1. Na$_5$Co$_3$Mn$_2$O$_{10}$ (C2/m, #12): DFT-r2SCAN energy of formation -1.75 eV/atom
2. ZrCl$_3$ (Cmcm, #63): r2SCAN+D4 energy of formation -1.99 eV/atom; vs measured: ZrCl3 (phase not stated): formation enthalpy -171 kcal/mol (298 K)
3. TiFeBe$_2$Ge (I4/mmm, #139): DFT-r2SCAN energy of formation -0.29 eV/atom
4. MnCr$_2$O$_6$ (P4$_2$/mnm, #136): r2SCAN+rVV10 energy of formation -2.17 eV/atom
5. Ta8GeTe (P4/nmm): DFT-PBE energy of formation -0.15 eV/atom
6. BaMn$_2$N$_2$ (P$\bar{3}$m1, #164): DFT-r2SCAN energy of formation -0.57 eV/atom
7. GdAl$_3$C$_3$ (P6$_3$/mmc, #194): DFT-r2SCAN energy of formation -0.38 eV/atom
8. Ni$_7$O$_8$ (C2/m, #12): r2SCAN+U energy of formation -1.11 eV/atom